Calculated properties

Calculations on PdGaF7 (Immm) with r2SCAN+rVV10 yield a net magnetization of 0.00 μ_B/atom.

Calculations on FrRbRaSrBi2 (Pmc2_1) with r2SCAN meta-GGA yield an incompressibility of 17 GPa.

With r2SCANh, we obtain for Rh3IrW2O12 (Cmm2) a mean atomic volume of 10.7 Å3/atom.

Calculations on Fe2NiPt (P4/mmm) with r2SCAN with spin-orbit coupling, self-consistent yield a MAE per unit volume K in r2SCAN with self-consistent spin-orbit coupling of 2.70 MJ/m³ and a MCA energy per magnetic atom calculated self-consistently with r²SCAN of 0.284 meV.

Calculations on Ba2MnAlN3 (P-1) with r2SCAN meta-GGA yield a mass density of 5.55 g/cm3, an energy relative to competing phases of 140 meV/atom and a cohesive energy E_c of 4.48 eV/atom.

Calculations on Fe5S8 (P4_332) with r2SCAN+rVV10 yield a largest atomic magnetic moment of 3.38 μB, a magnetization of 0.23 T, an abs(P(E_F)) of 35 % and a FM stabilisation energy against the most favourable competing order of -287 meV per magnetic atom.

With HSE06 hybrid DFT, we obtain for LiTl3Lu2Cd3Zn3Mn2S13 (P3m1) a theoretical band gap of 2.08 eV.

Calculations on Ta4CuC3 (P63/mmc) with r2SCAN meta-GGA yield an incompressibility of 253 GPa.

Calculations on HfNbSi2 (Pbam) with r2SCAN meta-GGA yield a mean atomic volume of 16.9 Å3/atom.

Calculations on L12 Fe3Pd (transition: Curie) with r2SCAN meta-GGA yield a magnetic disordering energy of 202 meV per spin, a local magnetic moment size in the magnetically disordered state relative to the ordered state of 100 % and a pressure change on spin disordering of 1.0 GPa.

Calculations on Li3Mn8Al5 (Pm-3m) with r2SCAN meta-GGA yield a mass density of 4.30 g/cm3, an energy relative to competing phases of 85 meV/atom, a cohesive energy E_c of 3.16 eV/atom and a N(E_F) of 0.51 per eV per atom.

Calculations on FeSi3 (Cmce) with r2SCAN meta-GGA yield a mean atomic volume of 13.1 Å3/atom.

With r2SCAN+U, we obtain for MgNi2O4 (Imma) an incompressibility of 152 GPa.

With r2SCAN meta-GGA, we obtain for MoMn4Fe3 (Fmmm) an incompressibility of 126 GPa.

Calculations on Ga2TeSe (R3m) with DD-RSH-CAM with spin-orbit coupling yield a theoretical excess of the smallest direct bandgap over the fundamental bandgap at the DD-RSH-CAM level of 0.00 eV.

Calculations on A15 Nb3Ga (Pm-3n) with r2SCAN meta-GGA yield a formation energy per atom of -0.24 eV/atom.

Calculations on CuSiO3 (P2_1/m) with r2SCAN+U yield a net magnetization of 0.00 μ_B/atom.

With r2SCAN meta-GGA, we obtain for Ta2Os6C (Fm-3m) a formation energy per atom of -0.20 eV/atom.

Calculations on the (10-10) surface of NiPd4 (P-3m1) with r2SCAN meta-GGA yield a surface energy σ of 1.74 J/m².

Calculations on KInSe2 (I4/mcm) with DD-r2SCANH with spin-orbit coupling yield a bandgap difference (lowest direct − fundamental, DD-r2SCANH) of 0.00 eV.

Calculations on 6H-perovskite Ba3LaRu2O9 with r2SCAN meta-GGA (remark: the magnetic order is undecided) yield a net magnetization of 0.00 μ_B/atom.

Calculations on CuHfVO5 (P-1) with r2SCAN meta-GGA yield a mass density of 7.00 g/cm3, an energy relative to competing phases of 72 meV/atom and a cohesive energy E_c of 6.20 eV/atom.

Calculations on TiCrAs (P-62m) with r2SCAN meta-GGA yield an incompressibility of 116 GPa.

With r2SCAN+DMFT at 600 K with a fixed double counting, paramagnetic, we obtain for Ti6NH (P-31c) a band gap of the paramagnetic state from DMFT of 0.0 eV, a DMFT mass enhancement of 1.18, a Sommerfeld parameter γ per f.u. in dynamical mean-field theory (DMFT) of 15.6 mJ/(mol K²), a largest instantaneous local magnetic moment along one axis from DMFT of 1.60 μB and a largest dynamically screened local magnetic moment along a single axis in the paramagnetic phase (DMFT) of 0.11 μB.